Calculated properties

Q: What does r2SCAN+U give for NiFe5O8 in R-3m?
A: The E_f is -1.61 eV per atom.